First-principles data

With LAK on r²SCAN geometries, we obtain for an O atom (bonded to 3 In and 1 Ga; 3.71 Å from the defect) at interstitial H (charge -1; as a hydroxyl; nearest metals Zn at 2.4 Å, Zn at 2.6 Å, Ga at 2.7 Å, In at 2.7 Å and In at 3.0 Å) in amorphous In-Ga-Zn-O (In:Ga:Zn = 3:2:1) (remark: such values missed their lab check; a learned potential made the glass; metals trap two of the electrons, and in HSE06 such forms are almost never as stable as charge +1; includes a lasting rearrangement of the glass) a ¹⁷O quadrupolar coupling constant C_Q of 2.00 MHz.
With PBEsol ΔSCF on r²SCAN+rVV10 geometries, we obtain for a C atom (bonded to O and 2 C) of intact adsorbed acetylacetone (enol) on unfunctionalized (0001) face of hexagonal La2O3 (0.83 nm⁻² coverage) (remark: not checked against measurements; at best metastable, as a reacted form is lower; a little less sure, as it converged slowly) a C 1s CLS (ref. C in gas-phase acacH, bonded to O and 2 C, heavy-neighbour distances 1.25, 1.43 and 1.50 Å) of -1.95 eV.
Calculations on the N interstitial at the coincidence-lattice interface between Si-terminated CoSi2(111) and Ti(0001) (0.86 nm² of interface per solute atom, supercell with 7:12 surface cells, rotation angle 10.9°, in-plane strains in Ti of -2.2% and -2.2%) with RPBE (remark: not checked against measurements; an idealized interface, with no sites tried inside the Ti; the partner has distorted; it has slipped into the other material's first layer; the interface was relaxed in a higher electronic state) yield a segregation energy from its most stable form, which pushes one Co off its site into an interstice, in bulk CoSi2 (negative if bound) (most stable site) of -5.00 eV.
Calculations on substitutional Ag on the Ge site at the 90° Shockley partial dislocation in cubic Ge (space group Fd-3m) (Burgers vector 1/6⟨112⟩, line along ⟨110⟩, glide plane (111), core structure: glide set, with the single-period reconstruction, one defect per 16.1 Å of line) with HSE06 on r²SCAN geometries (remark: the same calculation in r2SCAN missed its lab check in Si; an electronic state is unsure) yield a defect–dislocation binding energy at E_F = E_V + 0.04 eV, positive for attraction of 1.52 eV and a defect–dislocation binding energy at E_F = E_V + 0.61 eV, positive for attraction of 1.44 eV.
With DD-r²SCAN, we obtain for a complex of Be substituting for Ga and a Ga vacancy in GaAs (net spin moment: 2 μB for charge -2, 1 μB for charge -3) (remark: the pair isn't bound at some charges) an offset ΔQ of the potential energy curve minima for charge states -2 and -3 of 2.98 amu^½ Å and a largest shift in atomic position between the relaxed -2 and -3 charge states of 0.21 angstrom.
With r2SCAN, we obtain for a Ga atom (bonded to 4 O; 3.48 Å from the defect) at an O vacancy holding one H (charge +1; as H on metal; the missing O was bonded to 2 Ga and 1 Zn; nearest metals Ga at 1.7 Å, Zn at 3.0 Å, Ga at 3.0 Å, Ga at 3.2 Å and Ga at 3.5 Å) in Ga-Zn-O in the amorphous phase (Ga:Zn at. ratio 2:1) (remark: such values missed their lab check; a learned potential made the glass; includes a lasting rearrangement of the glass) a C_Q(⁷¹Ga) of 17.2 MHz and an electric-field-gradient (EFG) asymmetry η of 0.48.
With r2SCAN, we obtain for Ge-doped diamond (Fd-3m) with [Ge] = 2.8×10²¹ cm⁻³ (1.56 at.% on C sites) (periodically repeated neutral dopants, lattice constants fixed at the undoped r2SCAN values) (remark: not checked against measurements) a computed bandgap variation arising from impurity-induced lattice strain alone of -0.072 eV.
With rev-vdW-DF2, we obtain for a bilayer of PtSSe (Se-Pt-S from the bottom) on H-MoTe2 in AbA AcB stacking (stacking order: bottom → top, anions: uppercase, in-plane lattices: strained to match) (remark: not checked against measurements; sensitive to the choice of valence shells) a ΔE_tot w.r.t. AbA BaC stacking of 87.03 meV per unit cell and a van der Waals gap (distance between facing atomic planes) of 3.923 angstrom.
Calculations on a complex of a substitutional Au impurity and a substitutional In impurity in Si (charge +1, spin 1/2, about Cs symmetry, nucleus: Si with 3 Si at 2.34 to 2.35 Å and 1 Au at 2.40 Å, with the most spin) with r²SCAN on HSE06 geometries (remark: the isotropic part lacks core polarization) yield a ²⁹Si Fermi contact term of -57.0 MHz and an axial spin-dipolar term b of the ²⁹Si A-tensor (A∥ = a_iso + 2b) of -24.6 MHz.
With HSE06 on r²SCAN geometries, we obtain for the recoil ejection of Cu from the surface of (111) face of Cu2O with no adsorbed species (Cu bonded to 1 surface O atom and 1.23 Å lower than the highest atom, initial velocity along the outward normal, 1.24 nm² supercell, T = 0 K) (remark: not checked against measurements) a neutral Cu removal energy at frozen geometry of 3.52 eV.
With LAK + defect scattering theory, we obtain for interstitial O next to a vacancy of Ca in CaSi (space group Cmcm) (in a hole beside the vacant site) (remark: not checked against measurements) an orientationally averaged specific residual resistivity (dilute limit) of 78.2 μΩ cm per at.%.
Calculations on Cr_{i} diffusion in hexagonal Zr (space group P63/mmc) with r2SCAN yield a local magnetic moment on Cr in the transition state of 0 μB, a transition-state relaxation volume of 13.3 Å^3 and a nearest chromium-zirconium distance at the transition state of 2.44 angstrom.
With RPBE, we obtain for Zr interfacial diffusion along the coincidence boundary between Cu(111) and 3C-SiC(111) terminated by Si (surface cell ratio 13:9, misorientation 13.9°, ε1 = -1.4% and ε2 = -1.4% in SiC) (remark: the same calculation in r2SCAN missed its lab check; an idealized interface; may depend on the cell's width) a segregation energy from the energetically most favorable site in bulk copper (negative if exothermic) of -1.04 eV.
With PBEsol on HSE06 geometries, we obtain for Zr on Si's site next to Zr on Si's site in alpha-quartz SiO2 (space group P3221) (charge -1, spin 1/2, about C1 symmetry, nucleus: O with 1 Si at 1.58 Å and 1 Zr at 1.97 Å, 3.69 Å from the atom with the most spin) (remark: a lower, rearranged state exists) an isotropic ¹⁷O HFCC of -20.8 MHz, a uniaxial hyperfine constant b of the oxygen-17 nucleus (A∥ = a + 2b) of -3.25 MHz, an eQV_zz/h at the ¹⁷O nucleus of -2.75 MHz and an atomic spin population (Voronoi partitioning) of 0.065 electrons.
With PBEsol ΔSCF on r²SCAN+rVV10 geometries, we obtain for a C atom (in C8H26N4Zr; bonded to 3 H and N; one of 8 alike) of reacted Zr(NMe2)4 (turned into C8H26N4Zr (with H2 from the slab, on O)) on (-111) face of monoclinic-phase HfO2 hydroxylated to 2.3 terminal and 2.3 bridging OH nm⁻² with 2.3 coadsorbed H2O nm⁻² (0.76 nm⁻² coverage) (remark: its lab check passed, but had no case like this; other products may be lower) a BE(C 1s) relative to E_vac of the surface prior to adsorption (single-line experimental calibration) of 290.99 eV.
Calculations on an orthorhombic (Pca2_1) Hf0.5Zr0.5O2(001) ferroelectric capacitor with O-terminated RuO2(100) electrodes at zero bias (8 cation planes thick, ordered alloy, rutile RuO2 strained to fit the film, abrupt single-domain model, polarization counted from cubic fluorite, with 1/2 H added for each outermost cation at its top interface) with PBEsol on r²SCAN+rVV10 geometries (remark: not checked against measurements; an electrode reconstructed; sensitive to spin; such voltages were far off in lab checks, mostly with the wrong sign) yield a built-in voltage (Φ_Bn,top − Φ_Bn,bottom)/q at D = 0 of -0.17 V.